Computed values

Crystal & Symmetry & System & Theory & Remark & Result \\
\hline
O3-TiNaO2 & No. 166 & zirconium dopant on a titanium site (ZrTi), 1 in 7 & PBE & - & substitutional energy -0.41 eV \\
rutile HfO2 & No. 136 & (001)-oriented surface, 4.9 Å film & r2SCAN & - & VBM depth below vacuum 4.94 eV \\
delta-ZnCl2 & - & (100)-oriented surface, 6.4 Å film & HSE06@PBE & - & electron affinity 2.59 eV \\
W2C & No. 162 & boron dopant on a carbon site (BC) (site 2 of 2), 1 in 9 & LDA & doubtful: it includes the strain energy of another functional's geometry & substitutional energy -0.27 eV \\
MgCd4Se5 & R3m & - & PET-OMat-S (machine-learned potential) & - & G_Hill 15.44 GPa; VRH-averaged elastic modulus E 41.53 GPa; C11 69.92 GPa; C12 34.65 GPa; C13 29.91 GPa; C33 73.61 GPa \\
PtYGe & No. 216 & - & SCAN & - & computed VBM–CBM gap 0.00 eV \\
ordered Hg0.5Zn0.5Te & No. 160 & (11-20)-oriented surface, 11.1 Å film & r2SCAN & - & nearest-neighbor distance averaged over all atoms 2.668 Å; film thickness t from the outermost nuclear positions 9.674 Å; closest atom–atom distance 2.596 Å \\
GaFe & No. 221 & (110)-oriented surface, 6.1 Å film & r2SCAN & - & near-Fermi-level density of states (DOS, window half-width ≈ 0.2 eV) 0.491 states/eV per atom; spin polarization near EF -45.89 %; largest on-site spin moment 2.911 μB \\
NbN & - & (11-20) film, about 9 Å thick & LDA & - & work function 4.35 eV \\
ZrO2 & - & (010) film, about 10 Å thick & PBE & - & computed VBM–CBM gap 3.24 eV \\
NiCoFe2 & No. 47 & - & MACE-MPA-0 (machine-learned potential) & - & lowest optical phonon frequency at Γ (imaginary shown as negative) 109.7 cm-1 \\
InLiS2 & No. 160 & - & MACE-MPA-0 (machine-learned potential) & - & C44 3.06 GPa; Poisson's ratio (Hill) 0.403 \\
Ir2TiWO8 & No. 71 & (010)-oriented surface, 9.7 Å film & r2SCAN & - & near-Fermi-level density of states (DOS, window half-width ≈ 0.2 eV) 0.650 states/eV per atom \\
InP & No. 119 & tin dopant on an indium site (SnIn), under +2% of biaxial strain in the (001) plane, 1 in 16 & PBE+D3 & doubtful: it includes the strain energy of another functional's geometry & substitutional energy 0.79 eV \\
AlCo & No. 166 & (10-10)-oriented surface, 6.2 Å film & PBEsol & - & nearest-neighbor distance averaged over all atoms 2.405 Å; film thickness t from the outermost nuclear positions 5.088 Å; closest atom–atom distance 2.393 Å \\
VNbO4 & Imm2 & (100) surface, 3.9 Å film & PBEsol & doubtful & near-Fermi-level density of states (DOS, window half-width ≈ 0.2 eV) 0.204 states/eV per atom; spin polarization near EF 98.37 % \\
Ge4SSe2Te & No. 6 & neutral germanium on the tellurium site (GeTe), 32-atom cell & HSE06@PBE & - & computed width of the largest electronic gap close to EF 0.423 eV; computed energy gap between occupied and unoccupied states 0.300 eV \\
Si & - & (001)-oriented surface, 5.4 Å film, hydrogen-capped & PW91 & doubtful: it includes the strain energy of another functional's geometry & excess energy per unit surface area vs. the bulk and free H2 molecules 0.464 J/m² \\
Heusler SnCo2Ti & - & (110)-oriented surface, 8.5 Å film & r2SCAN & doubtful & near-Fermi-level density of states (DOS, window half-width ≈ 0.2 eV) 0.479 states/eV per atom; spin polarization near EF 22.27 %; largest on-site spin moment 1.171 μB \\
NiAs-type MoN & No. 194 & (10-10)-oriented surface, 7.5 Å film & MACE-MPA-0 (machine-learned potential) & - & γ_surf 0.89 J/m² \\
Fe2MoB4 & No. 71 & (001)-oriented surface, 12.5 Å film & WC & - & near-Fermi-level density of states (DOS, window half-width ≈ 0.2 eV) 0.476 states/eV per atom; spin polarization near EF -47.81 %; largest on-site spin moment 1.843 μB \\
BaPCl & No. 9 & - & PBEsol & - & lowest optical phonon frequency at Γ (imaginary shown as negative) 59.96 cm-1 \\
GaAl3P3As & Cm & neutral P vacancy (next to 2 Al and 2 Ga), under -1% of biaxial strain in the (001) plane (on the ordered crystal's own axes), 32-atom cell, from the pure elements & PBEsol & - & energy of formation 3.55 eV \\
Ba4Se3S5 & P1 & Sb substituting for S (site 4 of 5), 1 in 15 & r2SCAN+rVV10 & doubtful: it includes the strain energy of another functional's geometry & substitutional energy 1.95 eV \\